According to r2SCAN+rVV10, La3As2Se [Immm] has an elongation of the equilibrium morphology of 1.01, an equilibrium crystal shape (ECS) flatness of 1, a surface area fraction of the dominant form on the equilibrium crystal shape of 64 %, an area-averaged γ of the equilibrium crystal shape (ECS) of 0.786 J/m2, a formation energy E$_f$ of 5 nm NPs of -1.828 eV per atom and a sphericity of the equilibrium crystal shape of 0.81.
At the r2SCAN level, CaScAs [I4/mmm] shows an elongation of the equilibrium morphology of 1, an equilibrium crystal shape (ECS) flatness of 1.508, a surface area fraction of the dominant form on the equilibrium crystal shape of 44 %, an area-averaged γ of the equilibrium crystal shape (ECS) of 0.73 J/m2, a formation energy E$_f$ of 5 nm NPs of -0.981 eV per atom and a sphericity of the equilibrium crystal shape of 0.88.
At the r2SCAN level, Y$_2$Mo$_2$O$_7$ [Fd-3m] shows an elongation of the equilibrium morphology of 1, an equilibrium crystal shape (ECS) flatness of 1, an area-averaged γ of the equilibrium crystal shape (ECS) of 1.144 J/m2 and a formation energy E$_f$ of 5 nm NPs of -2.777 eV per atom.
At the r2SCAN+rVV10 level, oP10-chromium tetraboride shows an elongation of the equilibrium morphology of 1.17, an equilibrium crystal shape (ECS) flatness of 1.2, a surface area fraction of the dominant form on the equilibrium crystal shape of 45 %, an area-averaged γ of the equilibrium crystal shape (ECS) of 3.301 J/m2, a formation energy E$_f$ of 5 nm NPs of -0.086 eV per atom and a sphericity of the equilibrium crystal shape of 0.91.